Calculated properties

## tetragonal Ti3MoCo2Cu2 (space group P4mm)
r²SCAN results
K0: 180 GPa

## Na2NiS2 (space group Ibam)
PET-OMat-S (machine-learned potential) results
remark: not the ground state
min. optical phonon freq. at Γ (imag. as negative): 74.75 cm⁻¹

## CoPb2 (space group Fddd)
r²SCAN results
remark: doubtful: it includes the strain energy of another functional's geometry
formation energy from the elements: 0.34 eV/atom

## tetragonal MgHgGe2P4 (space group I-4)
HSEsol results
calculated electronic band gap: 1.73 eV